{"compound": "Ir", "space_group": "Fm-3m", "system": "decohesion at a (111) layer of interstitial boron atoms, B areal density 3.91 nm⁻², i.e. 1 per 4 in-plane primitive cells, uncharged cell, interlayer spacing 2.22 Å at the cut", "method": "r2SCAN", "remark": "not checked against measurements", "change in the rigid work of separation per B atom (from the pure crystal's) [eV]": -0.96, "peak traction (in rigid separation) [GPa]": 35.8, "relative change in the peak traction (from the pure crystal's) [%]": -15.7}